Computed values

formula	symmetry	case	theory	result
LaAl	Cmcm, orthorhombic	cadmium incorporated on the aluminum sublattice (CdAl) (4-fold site), 25% Cd substitution	r2SCAN	lattice parameter along the a axis 9.458 Å; cell parameter along the b axis 7.923 Å; cell parameter along the c axis 5.801 Å; average distance from the dopant site to its 4 nearest neighbors 2.848 Å; relative change in mean atomic volume 2.329 %
HfZrMo	I4mm, tetragonal	(100) slab, t_film = 5.0 Å	r2SCAN	work function Φ 3.4 eV
Li2PbGeSe4	I-42m, tetragonal	-	SevenNet-l3i5 (machine-learned potential)	frequency of the lowest Γ-point optical mode (negative values denote imaginary frequencies) 14.17 1/cm
purple plague (AuAl2)	Fm-3m	Cd substituting for Al, 1 in 16	rSCAN	DOS near E_F (about ±0.4 eV) 0.291 states/eV per atom
Sr2TaN3	C2/c	(001) surface, 6.2 Å film	PBEsol	γ_surf 0.9 J m⁻²
SrIrIn2	Cmcm	K substituting for Sr, 1 in 8	HSE06	DOS near E_F (about ±0.4 eV) 0.423 states/eV per atom
Nb2Au12ZnNi	I4/mmm, tetragonal	-	PET-OMat-S (machine-learned potential)	formation energy 0.0 eV/atom
CdAlBiTe	Cm, monoclinic	-	HSE06	average volume per atom 34 A^3/atom